First-principles data

Within PBE0@PBE, the zinc-blende Si0.5Ge0.5 (110) surface (11.9 Å film, hydrogen-capped) is found to have an ionization potential of 5.22 eV.
Sc3AlIn2N6 (Pmm2) was studied in SevenNet-l3i5 (machine-learned potential), where its formation energy from the elements equals -0.99 eV/atom.
A lutetium dopant on a strontium site (Lu_{Sr}) in SrCu4As2 (R-3m) (1 in 4) was studied in r2SCAN, where its near-Fermi-level density of states (DOS, window half-width ≈ 0.4 eV) equals 0.197 states/eV per atom.
Within PBE, a neutral B interstitial in Co23B6 (Fm-3m) (29-atom cell, Co-rich) is found to have a defect formation energy of 0.87 eV.
The neutral aluminum vacancy (V_{Al}) in AlBN2 (P-4m2) (64-atom cell) was studied in PBEsol, where its cell spin magnetic moment equals 0.999 μB and its highest spin magnetic moment among all atomic sites equals 0.162 μB.
Measurements on Al (fcc, Fm-3m) find a mean surface energy of 1.169 J/m² (polycrystal, ultrasonic measurement). The (001) surface of Al (Fm-3m) (6.1 Å film) was studied in PBE, where its surface energy equals 0.98 J/m^2.
the tetragonal silicon disulfide (110) surface (I-42d) (13.3 Å film) was studied in MS2 (remark: doubtful: it includes the strain energy of another functional's geometry), where its surface energy equals 0.70 J/m^2.
An iron dopant on a ruthenium site (Fe_{Ru}) in marcasite-type ruthenium diantimonide (under -2.4% of biaxial strain in the (001) plane, 12.5% Fe) was studied in mBJ, where its cell spin magnetic moment equals 2 μB and its highest spin magnetic moment among all atomic sites equals 1.877 μB.
A freestanding sheet of TiS3 (titanium trisulfide) was studied in LDA, where its electron affinity χ equals 5.22 eV.
Nb3CN2 (P-6m2) was studied in PBE, where its cell parameter a equals 2.991 Å and its unit-cell parameter c equals 8.611 Å.
In2AlP2Sb (Imm2) was studied in PBEsol, where its theoretical band gap equals 0.29 eV.
A germanium dopant on a gallium site (Ge_{Ga}) in In2GaSb3 (Cm) (1 in 5) was studied in r2SCAN, where its cell parameter a equals 7.868 Å, its cell length b equals 13.63 Å, its unit-cell parameter c equals 4.563 Å, its average distance from the dopant site to its 4 nearest neighbors equals 2.719 Å and its relative change in mean atomic volume equals 1.185 %.